DFT results

1. rutile TiO2 (P42/mnm), Fe on Ti's site, charge -1, spin 5/2, about D2h symmetry, nucleus: Ti with 6 O at 1.92 to 2.00 Å, 2.96 Å from the atom with the most spin, mean of 2 alike: HSE (remark: hardly checked against measurements for such a metal) principal ⁴⁷Ti hyperfine value (smallest in size) -0.30 MHz, principal ⁴⁷Ti hyperfine value (middle in size) -0.35 MHz, principal ⁴⁷Ti hyperfine value (largest in size) -0.84 MHz, core-polarization part of the isotropic ⁴⁷Ti hyperfine coupling -0.02 MHz